With PBE+D3(BJ), we obtain for demicheleite-(Cl) (BiSCl) (Pnma) a longest S–X distance (X = first-shell neighbor) of 2.716 angstrom.
With r2SCAN+D3(BJ), we obtain for stibnite-type bismuth sulphide (-1.2% biaxial strain in the (001) plane) a longest S–X distance (X = first-shell neighbor) of 3.028 angstrom and a strain perpendicular to the (001) plane of 0.847 %.